DFT results

crystal; case; method; E_f [eV]
Hf3PtS8; Va_S× defect (site 1 of 4) in a sheet, 36-atom simulation cell, with respect to the elemental phases; r2SCAN; 1.93